Computed values

Within DFT (LDA), a (10-10) slab of cesium hexachloroplumbate(IV) (space group P-3m1) (6.3 Å thick film) (remark: doubtful: it includes the strain energy of another functional's geometry) is found to have a surface energy σ of 0.17 J m⁻².
The C_N defect (site 1 of 2) in RuTi3Zr2N6 (space group C2/m) (with 4.17% carbon) was studied in DFT-PBEsol (remark: doubtful: the cells may differ in a second way, such as a distortion that only some of them made, so their differences needn't come from the stated change), where its density of states within about 0.4 eV of the Fermi energy equals 0.545 states/eV per atom.
A (11-20) slab of lead sulfide (space group P63/mmc) (8.1 Å thick film) was studied in DFT-PBEsol, where its surface energy σ equals 0.34 J m⁻².
Hf5Ta2C7 (space group C2/m) was studied in DFT-r2SCAN, where its unit-cell parameter a equals 5.611 Å, its b-axis length equals 3.238 Å and its c-axis length equals 18.66 Å.